| compound | space group | system | method | remark | result |
|---|---|---|---|---|---|
| InGaSe2 | P-6m2 | Mg_Ga center, 1 in 8 | PBE+D3(BJ) | - | cell parameter a 3.930 Å; c lattice constant 16.12 Å; ⟨d⟩ from the doped site to its 4 NNs 2.566 Å; change in average atomic volume 0.292 % |
| CoAl4 | I4/m | (001)-oriented surface, 3.8 Å film | optB88-vdW | doubtful: it includes the strain energy of another functional's geometry | surface energy σ 1.04 J m-2 |